[Boltzmann equation in PET-MAD, on a structure that the potential relaxed and DFT didn't] rhombohedral RbLuO2 (space group R-3m), temperature: 300: fractional contribution of the wave-like channel to κph at room temperature from the BTE using a machine-learning potential (MLP) = 2 %, relative contribution of four-phonon processes to the scattering of heat-carrying modes at room temperature, from the Boltzmann transport equation with a machine-learned potential = 13 %, Λ50 at room temperature (phonon BTE, MLIP) = 23.5 nm
[r2SCAN+rVV10] orthorhombic CsBaI3 (space group Pnma): net magnetization = 0.0 μ_B/atom